{"formula": "LaFeAsO", "sg": "P4/nmm", "case": "(113) surface, ending in 0.5 As (out of Fe2As2) over La, from the bulk band edges", "xc": "HSE", "surface electron affinity [eV]": 2.37}
{"formula": "Ir₂Y₅O₁₂ (001) surface", "sg": "C2/m", "case": "outermost layer YO₂, subsurface 2 O, from the bulk band edges", "xc": "HSE", "surface electron affinity [eV]": 4.05}
{"formula": "Al₂CuAgO₄ (0001) surface", "sg": "P6̄m2", "case": "outermost layer half a layer of Ag, subsurface O, from the bulk band edges", "xc": "HSE", "surface electron affinity [eV]": 1.16}
{"formula": "tetragonal FeSe (001) surface", "case": "outermost layer Se, subsurface 2 Fe, from the bulk band edges", "xc": "HSE", "surface electron affinity [eV]": 3.64}